{"formula": "bare GaN(10-10)", "case": "surface Ga atom (bonded to 4 N, and to Al of the adsorbate; 1.1 Å below the adsorbate-free surface's top heavy atom) beside reacted AlEt3 (split into C2H5Al (on Ga and N) and 2 × C2H5 (on Ga)), coverage 1.01 per nm²", "xc": "r2SCAN on r2SCAN+rVV10 geometries", "remark": "other products may be lower", "Bader charge of Ga (ground state) [e]": 1.55, "Bader charge of Ga (with the core hole, counting its charge) [e]": 1.87}